DFT results

We ran transition-state theory on r²SCAN+rVV10 on the reaction Ru(EtCp)* + H2 → RuH* + EtCpH on amorphous Al2O3 surface with an OH density of 7.2 nm⁻² and chemisorbed O-Ru(EtCp)* formed when Ru(EtCp)(NC4H4) reacts at O-H* and releases pyrrole (at a gas pressure of 10 Pa, in a 1.11 nm² simulation cell) (remark: not checked against measurements; from a constrained structure, not a true saddle; one patch of a glass that a learned potential made; the precursor's own reaction is doubtful; the reference surface relaxed to a lower form; the slab has a lower form; with estimated vibrations) and found that its log10 of the net rate per site in s⁻¹, ignoring competing reactions (150 °C) is -37.0, its log10 of the net rate per site in s⁻¹, ignoring competing reactions (250 °C) is -28.4, its log10 of the net rate per site in s⁻¹, ignoring competing reactions (350 °C) is -22.7 and its log10 of the net rate per site in s⁻¹, ignoring competing reactions (450 °C) is -18.5.